Calculated properties

Crystal; Space group; System; Theory; off-center displacement of S [angstrom]
Ru; P63/mmc; interstitial hydrogen atom paired with a substitutional sulfur atom on the ruthenium site, 96-site supercell, pair separation 4.29 Å, 1 common host neighbor, H coordinated by 6 Ru; r²SCAN; 0.49